DFT results

Formula  Space group  Method  Calculated lowest direct energy gap at the G0W0 level including spin–orbit interaction [eV]  Calculated energy difference between the lowest direct and fundamental quasiparticle gaps (G₀W₀ including spin–orbit coupling) [eV]
BaHgOTe  #36  G0W0@r2SCAN (with r2SCAN's spin-orbit coupling added)  1.62  0.00
antifluorite Na2Te  -  G0W0@r2SCAN (with r2SCAN's spin-orbit coupling added)  3.78  0.00
CsLi(N3)2  I-42d  G0W0@r2SCAN (with r2SCAN's spin-orbit coupling added)  8.26  0.08
Na7LiO4  #215  G0W0@r2SCAN  4.86  0.00
Na2ScIO6  #148  G0W0@r2SCAN (with r2SCAN's spin-orbit coupling added)  5.28  0.09
HgIn2S4  #82  G0W0@r2SCAN (with r2SCAN's spin-orbit coupling added)  2.35  0.00
CaHgO2  #166  G0W0@r2SCAN (with r2SCAN's spin-orbit coupling added)  4.72  0.47
Tl6SeCl4  P4/mnc  G0W0@r2SCAN (with r2SCAN's spin-orbit coupling added)  2.34  0.00
KIrPbH6  F-43m  G0W0@r2SCAN (with r2SCAN's spin-orbit coupling added)  3.34  0.17
MoTe2O7  Pmn21  G0W0@r2SCAN (with r2SCAN's spin-orbit coupling added)  4.72  0.27
Cs2SiTe4  #12  G0W0@r2SCAN (with r2SCAN's spin-orbit coupling added)  2.64  0.09
Tl4SrV2O8  R-3m  G0W0@r2SCAN (with r2SCAN's spin-orbit coupling added)  3.95  0.12
RbNbS3  #36  G0W0@r2SCAN (with r2SCAN's spin-orbit coupling added)  1.63  0.00
BiPO4  C2/c  G0W0@r2SCAN (with r2SCAN's spin-orbit coupling added)  4.79  0.03
thortveitite-type Mg2As2O7  -  G0W0@r2SCAN (with r2SCAN's spin-orbit coupling added)  6.87  0.00
Cs2S  #225  G0W0@r2SCAN (with r2SCAN's spin-orbit coupling added)  4.23  0.63
NaSbP2Se6  #4  G0W0@r2SCAN (with r2SCAN's spin-orbit coupling added)  2.55  0.06
AcNbO4  #88  G0W0@r2SCAN (with r2SCAN's spin-orbit coupling added)  6.70  0.04
Cs2TlSbI6  I4/m  G0W0@r2SCAN (with r2SCAN's spin-orbit coupling added)  1.48  0.00
defect chalcopyrite HgIn2Se4  -  G0W0@r2SCAN (with r2SCAN's spin-orbit coupling added)  1.55  0.00
BaPb2S3  P-3m1  G0W0@r2SCAN (with r2SCAN's spin-orbit coupling added)  1.59  0.00
Hg2GeO4  Fddd  G0W0@r2SCAN (with r2SCAN's spin-orbit coupling added)  2.76  0.10
BN  #187  G0W0@r2SCAN (without spin-orbit coupling, for such light atoms)  6.70  0.61
SD-Li2PO2N  -  G0W0@r2SCAN (without spin-orbit coupling, for such light atoms)  9.04  0.04
KBr3  C2/c  G0W0@r2SCAN (with r2SCAN's spin-orbit coupling added)  4.55  0.14
Ga2IBr  P-1  G0W0@r2SCAN (with r2SCAN's spin-orbit coupling added)  1.59  0.00
Hg2I3Br  #8  G0W0@r2SCAN (with r2SCAN's spin-orbit coupling added)  3.18  0.12
Li2AgBiSe3  R3m  G0W0@r2SCAN (with r2SCAN's spin-orbit coupling added)  0.78  0.10
CsLiZnS2  #119  G0W0@r2SCAN (with r2SCAN's spin-orbit coupling added)  4.52  0.00
HgWO4  #15  G0W0@r2SCAN (with r2SCAN's spin-orbit coupling added)  4.38  0.28
PbSeO3  #160  G0W0@r2SCAN (with r2SCAN's spin-orbit coupling added)  3.83  0.00
K3SbS4  #217  G0W0@r2SCAN (with r2SCAN's spin-orbit coupling added)  4.38  0.15